Calculated properties

ωB97X-D3(BJ) gives the gas-phase proton-transfer reaction RhCl3 + HCOOH → Rh(HCOO)Cl2 + HCl (remark: a ground state's spin is unsure) an entropy of activation at 298 K and 1 bar (singlet pathway, from separated reactants) of -175.9 J/(mol K) and a ZPE contribution to ΔH‡ relative to the separated reactants on the singlet surface of -5.8 kJ mol⁻¹.
ωB97X-D3(BJ) gives the bimolecular gas-phase abstraction step SiH3 + TaF5 → SiH3F + TaF4 an entropy of activation at 298 K with respect to the free reactants (doublet channel, 1 bar standard state) of -147.5 J/(mol K) and a zero-point energy of the doublet transition state relative to the separated reactants of 8.7 kJ mol⁻¹.
ωB97X-D3(BJ) gives the gas-phase abstraction CuCl + H → Cu + HCl an entropy of activation at 298 K with respect to the free reactants (doublet channel, 1 bar standard state) of -83.6 J/(mol K) and a zero-point energy of the doublet transition state relative to the separated reactants of 7.6 kJ mol⁻¹.
ωB97X-D3(BJ) predicts that the gas-phase silylation SiH(CH3)3 + Si2H6 → CH3Si(CH3)2SiH3 + SiH4 has an entropy of activation at 298 K and 1 bar (singlet pathway, from separated reactants) of -168.1 J/(mol K) and a ZPE contribution to ΔH‡ relative to the separated reactants on the singlet surface of 8.2 kJ mol⁻¹.
ωB97X-D3(BJ) predicts that the gas-phase conversion of Ir(acac) to IrH(CH3O)(acac) by oxidative addition of CH3OH (acac: acetylacetonate) has an entropy of activation at 298 K and 1 bar (singlet pathway, from separated reactants) of -163.3 J/(mol K) and a ZPE contribution to ΔH‡ relative to the separated reactants on the singlet surface of -6.7 kJ mol⁻¹.
ωB97X-D3(BJ) predicts that the gas-phase reaction Mo(MeCp)(CO)2(NO) + SiH(NH2)3 → MoH(CO)2(NO) + Si(NH2)3(cyclo[C(CH3)CHCHCHCH]) (second reactant: a molecular model of a hydride on nitride; surface modeled: silicon nitride) (remark: another of the model's groups binds in the highest saddle, which may lie too low) has an entropy of activation at 298 K and 1 bar (singlet pathway, from separated reactants) of -217.8 J/(mol K) and a ZPE contribution to ΔH‡ relative to the separated reactants on the singlet surface of 8.2 kJ mol⁻¹.
ωB97X-D3(BJ) predicts that the gas-phase proton-transfer reaction AlH(CH3)2 + N2H4 → AlH(NH2NH)(CH3) + CH4 has an entropy of activation at 298 K and 1 bar (singlet pathway, from separated reactants) of -167.2 J/(mol K) and a ZPE contribution to ΔH‡ relative to the separated reactants on the singlet surface of -2.7 kJ mol⁻¹.
ωB97X-D3(BJ) gives the gas-phase reaction WCl5 + B(OH)(OSiH3)2 → W(OB(OSiH3)2)Cl4 + HCl (second reactant: a molecular model of boron's hydroxyl; surface modeled: silica) an entropy of activation at 298 K with respect to the free reactants (doublet channel, 1 bar standard state) of -185.5 J/(mol K) and a zero-point energy of the doublet transition state relative to the separated reactants of -11.0 kJ mol⁻¹.
ωB97X-D3(BJ) predicts that the gas-phase abstraction Rh(EtCp)(chd) + H → Rh(cyclo[C(CH2CH2)CHCHCHCH])(chd) + H2 (chd: 1,3-cyclohexadiene) has an entropy of activation at 298 K with respect to the free reactants (doublet channel, 1 bar standard state) of -95.9 J/(mol K) and a zero-point energy of the doublet transition state relative to the separated reactants of -6.6 kJ mol⁻¹.
ωB97X-D3(BJ) gives the gas-phase reaction Si(CH3)3(NHSi(CH3)3) + HOSiH2OSiH2OH → Si(CH3)3(OSiH2OSiH2OH) + Si(CH3)3(NH2) (second reactant: a molecular model of a pair of neighbouring silanols; surface modeled: silica) an entropy of activation at 298 K and 1 bar (singlet pathway, from separated reactants) of -231.9 J/(mol K) and a ZPE contribution to ΔH‡ relative to the separated reactants on the singlet surface of 14.6 kJ mol⁻¹.
ωB97X-D3(BJ) gives MoI4 + HCl → MoHClI4 (gas phase, oxidative addition) an entropy of activation at 298 K and 1 bar (singlet pathway, from separated reactants) of -142.2 J/(mol K) and a ZPE contribution to ΔH‡ relative to the separated reactants on the singlet surface of 0.9 kJ mol⁻¹.
ωB97X-D3(BJ) predicts that the gas-phase protolysis WF6 + CH3CH(CH3)OH → W(CH3CH(CH3)O)F5 + HF has an entropy of activation at 298 K and 1 bar (singlet pathway, from separated reactants) of -170.0 J/(mol K) and a ZPE contribution to ΔH‡ relative to the separated reactants on the singlet surface of -2.1 kJ mol⁻¹.
ωB97X-D3(BJ) predicts that TiI4 + SiH4 → Ti(SiH3)I3 + HI (silylation, gas phase) has an entropy of activation at 298 K and 1 bar (singlet pathway, from separated reactants) of -113.8 J/(mol K) and a ZPE contribution to ΔH‡ relative to the separated reactants on the singlet surface of -3.8 kJ mol⁻¹.
ωB97X-D3(BJ) predicts that the gas-phase silylation CoCp(CO)2 + SiH4 → Co(SiH3)(CO)2 + CpH has a ΔS_act at 298 K and 1 bar (triplet PES, separated reactants as reference) of -108.4 J/(mol K) and a change in zero-point energy on going from the free reactants to the triplet transition state of -10.3 kJ mol⁻¹.
ωB97X-D3(BJ) predicts that the gas-phase silylation In(CH3)3 + SiHCl3 → In(SiCl3)(CH3)2 + CH4 has an entropy of activation at 298 K and 1 bar (singlet pathway, from separated reactants) of -160.9 J/(mol K) and a ZPE contribution to ΔH‡ relative to the separated reactants on the singlet surface of -1.9 kJ mol⁻¹.
ωB97X-D3(BJ) predicts that the gas-phase reaction HfCpCl3 + HOSiH2OSiH2OH → Hf(OSiH2OSiH2OH)Cl3 + CpH (second reactant: a molecular model of a pair of neighbouring silanols; surface modeled: silica) (remark: another of the model's groups binds in the highest saddle, which may lie too low) has an entropy of activation at 298 K and 1 bar (singlet pathway, from separated reactants) of -228.3 J/(mol K) and a ZPE contribution to ΔH‡ relative to the separated reactants on the singlet surface of -9.4 kJ mol⁻¹.
ωB97X-D3(BJ) gives the gas-phase protolysis CoCp2 + CH3OH → Co(CH3O)Cp + CpH an activation entropy at 298 K and 1 bar (from separated reactants, quartet path) of -132.1 J/(mol K) and a zero-point contribution to the activation enthalpy (from separated reactants, quartet path) of -9.9 kJ/mol.
ωB97X-D3(BJ) predicts that the gas-phase reaction WF6 + SiH(NH2)3 → WHF5 + SiF(NH2)3 (second reactant: a molecular model of a hydride on nitride; surface modeled: silicon nitride) has an entropy of activation at 298 K and 1 bar (singlet pathway, from separated reactants) of -170.2 J/(mol K) and a ZPE contribution to ΔH‡ relative to the separated reactants on the singlet surface of 7.7 kJ mol⁻¹.
ωB97X-D3(BJ) predicts that the gas-phase reaction WF6 + SiH3OH → W(OSiH3)F5 + HF (second reactant: a molecular model of a lone silanol, in its smallest model; surface modeled: silica) has an entropy of activation at 298 K and 1 bar (singlet pathway, from separated reactants) of -163.7 J/(mol K) and a ZPE contribution to ΔH‡ relative to the separated reactants on the singlet surface of 0.0 kJ mol⁻¹.
ωB97X-D3(BJ) predicts that the gas-phase protolysis WH2Cp2 + N2H4 → WH(NH2NH)Cp2 + H2 has an entropy of activation at 298 K and 1 bar (singlet pathway, from separated reactants) of -164.1 J/(mol K) and a ZPE contribution to ΔH‡ relative to the separated reactants on the singlet surface of -6.6 kJ mol⁻¹.
ωB97X-D3(BJ) gives TiI4 + Si2H6 → Ti(SiH3)I3 + SiH3I (silylation, gas phase) an entropy of activation at 298 K and 1 bar (singlet pathway, from separated reactants) of -167.9 J/(mol K) and a ZPE contribution to ΔH‡ relative to the separated reactants on the singlet surface of 5.9 kJ mol⁻¹.
ωB97X-D3(BJ) predicts that the gas-phase abstraction Ru(C2H5)Cp(CO)2 + NH2 → Ru(CH3CH)Cp(CO)2 + NH3 has an entropy of activation at 298 K with respect to the free reactants (doublet channel, 1 bar standard state) of -141.2 J/(mol K) and a zero-point energy of the doublet transition state relative to the separated reactants of -2.8 kJ mol⁻¹.
ωB97X-D3(BJ) predicts that the gas-phase abstraction Ru(C2H5)Cp(CO)2 + H → Ru(C2H4)Cp(CO)2 + H2 has an entropy of activation at 298 K with respect to the free reactants (doublet channel, 1 bar standard state) of -95.1 J/(mol K) and a zero-point energy of the doublet transition state relative to the separated reactants of -6.9 kJ mol⁻¹.
ωB97X-D3(BJ) predicts that the bimolecular gas-phase abstraction step CH3 + GaF3 → CH3F + GaF2 has an entropy of activation at 298 K with respect to the free reactants (doublet channel, 1 bar standard state) of -106.5 J/(mol K) and a zero-point energy of the doublet transition state relative to the separated reactants of 10.5 kJ mol⁻¹.
ωB97X-D3(BJ) gives the gas-phase reaction Ru(cyclo[CHCHCHCHN])(EtCp) + SiH(NH2)3 → RuH(EtCp) + Si(NH2)3(cyclo[NCHCHCHCH]) (second reactant: a molecular model of a hydride on nitride; surface modeled: silicon nitride) (remark: another of the model's groups binds in the highest saddle, which may lie too low) an entropy of activation at 298 K and 1 bar (singlet pathway, from separated reactants) of -197.8 J/(mol K) and a ZPE contribution to ΔH‡ relative to the separated reactants on the singlet surface of 6.4 kJ mol⁻¹.
ωB97X-D3(BJ) predicts that the vapor-phase ligand metathesis of HfCl4 with Si2H6 giving HfHCl3 and SiH3SiH2Cl has an entropy of activation at 298 K and 1 bar (singlet pathway, from separated reactants) of -163.4 J/(mol K) and a ZPE contribution to ΔH‡ relative to the separated reactants on the singlet surface of 6.9 kJ mol⁻¹.
ωB97X-D3(BJ) predicts that SiH(CH3)3 + SiH4 → CH3SiH(CH3)SiH3 + CH4 (silylation, gas phase) has an entropy of activation at 298 K and 1 bar (singlet pathway, from separated reactants) of -125.1 J/(mol K) and a ZPE contribution to ΔH‡ relative to the separated reactants on the singlet surface of -1.1 kJ mol⁻¹.
ωB97X-D3(BJ) predicts that the gas-phase reaction Hf(CH3O)(MeCp)2(CH3) + SiH3OH → Hf(OSiH3)(MeCp)2(CH3) + CH3OH (second reactant: a molecular model of a lone silanol, in its smallest model; surface modeled: silica) has an entropy of activation at 298 K and 1 bar (singlet pathway, from separated reactants) of -190.8 J/(mol K) and a ZPE contribution to ΔH‡ relative to the separated reactants on the singlet surface of 0.1 kJ mol⁻¹.
ωB97X-D3(BJ) gives the conversion of CuCl(g) and CH3(g) into Cu(g) and CH3Cl(g) via abstraction an entropy of activation at 298 K with respect to the free reactants (doublet channel, 1 bar standard state) of -127.6 J/(mol K) and a zero-point energy of the doublet transition state relative to the separated reactants of 10.5 kJ mol⁻¹.
ωB97X-D3(BJ) gives the gas-phase protolysis Ir(EtCp)(chd) + CH3OH → Ir(CH3O)(chd) + EtCpH (EtCpH: 1-ethylcyclopentadiene, chd: 1,3-cyclohexadiene) an entropy of activation at 298 K and 1 bar (singlet pathway, from separated reactants) of -163.9 J/(mol K) and a ZPE contribution to ΔH‡ relative to the separated reactants on the singlet surface of -10.3 kJ mol⁻¹.
ωB97X-D3(BJ) gives the bimolecular gas-phase abstraction step CH3 + TaCl5 → CH3Cl + TaCl4 an entropy of activation at 298 K with respect to the free reactants (doublet channel, 1 bar standard state) of -124.7 J/(mol K) and a zero-point energy of the doublet transition state relative to the separated reactants of 11.3 kJ mol⁻¹.
ωB97X-D3(BJ) predicts that the gas-phase reaction CH3CH2SH + cyclo[CH2SiH2CH2SiH2] → CH3CH2SSiH2CH2SiH2CH3 (second reactant: a molecular model of a carbosilane ring of two Si; surface modeled: a low-k organosilicate) has an entropy of activation at 298 K and 1 bar (singlet pathway, from separated reactants) of -173.9 J/(mol K) and a ZPE contribution to ΔH‡ relative to the separated reactants on the singlet surface of -1.9 kJ mol⁻¹.